compound, symmetry, case, functional, remark, result
C3F5AuClN, P21/m, -, rVV10, without LO-TO splitting, top zone-centre optical mode 2141 cm^-1
Al₃Ga₅P₆As₂, "Cm, #8", -, PET-OMat-S (machine-learned potential), -, compression modulus 74 GPa
GaIn₃PdSr, "Cm, #8", -1.5% uniaxial strain along [010], GGA-PBEsol, -, electronic DOS in a window of about ±0.4 eV centered on the Fermi energy 0.384 states/eV per atom; total energy per atom referenced to zero strain 1.400 meV/atom; axial stress under uniaxial loading (tensile positive) -1.152 GPa
CoPtNi2Cu4, I4mm, -, PET-OMat-S (machine-learned potential), -, mean atomic volume 12.0 Å3/atom
BiNbO₄ (bismuth niobate), "C2/c, #15", -, LAK, -, formation energy from the elements -2.42 eV/atom
VMnRbF₆, "P312, #149", -, MACE-MPA-0 (machine-learned potential), -, elastic modulus C44 8.23 GPa; ν_H 0.301; isotropic aggregate V_P 3.680 km/s; polycrystalline transverse sound velocity 1.964 km/s; θ_D from the mean sound velocity 245.8 K
ScTa2Ga4, I4/mmm, -, HSE, -, compression modulus 137 GPa
Zn₇SnS₇Se, "P3m1, #156", -, B3PW91, -, computed E_gap 1.33 eV
Ga₂CuRu₄Mn, "P4/mmm, #123", -, DFT-LDA, -, mean atomic volume 12.6 Å3/atom
delta-Al₃Pd₂, "P-3m1, #164", +1% uniaxial strain along [1-100], GGA-PBEsol, -, mean atomic volume 15.9 Å3/atom
"Pt₃O₄ (platinum(II,IV) oxide)", "Pm-3n, #223", -0.5% uniaxial strain along [001], GGA-PBEsol, -, mean atomic volume 12.4 Å3/atom
Sc4SbTe3, Pmm2, -, r²SCAN-L, doubtful: it includes the strain energy of another functional's geometry, formation energy from the elements -1.24 eV/atom
Na2ScRuO6, P4/mmm, P4/mmm order with 67% unlike pairs, vdW-DF, -, electronic DOS in a window of about ±0.4 eV centered on the Fermi energy 0.510 states/eV per atom; maximum local spin moment 0.001 μB
BaAsBS₄, "C2/m, #12", -, GGA-PBEsol, -, mean atomic volume 24.4 Å3/atom
InPd₂Pt₃, "Fddd, #70", -, PET-OMAD-S (machine-learned potential), without LO-TO splitting, top zone-centre optical mode 207 cm^-1
Zr8FeCoZn2, I4/mmm, -, r²SCAN, -, compression modulus 109 GPa